Computed values

We ran r²SCAN+rVV10 on RuO4 adsorbed on a full inhibitor layer of butanoic acid (bound by nPrCOOH + NH2* → C4H7O2* + NH3; 4.3 per nm²) on amorphous Si3N4 with 4.3 NH2 and 4.3 NH per nm² (1.16 nm² cell) (remark: one patch of a glass that a learned potential made; the slab has a lower form) and found that its shortest distance from the molecule's Ru to an inhibitor's O is 3.20 Å, its vertical distance of the precursor's Ru above the undisturbed layer's highest heavy atom is -0.9 Å and its total Bader charge of the adsorbed molecule is -0.11 e.